InGaZnO4 (amorphous), O atom (bonded to 4 Zn; 3.41 Å from the defect) at an O vacancy (charge 0; the missing O was bonded to 2 Ga and 1 Zn; nearest metals In at 2.1 Å, Zn at 2.1 Å, Ga at 2.2 Å, Ga at 2.9 Å and In at 3.2 Å) | LAK on r2SCAN geometries (remark: such values missed their lab check; a learned potential made the glass) | NQCC C_Q for ¹⁷O: 1.78 MHz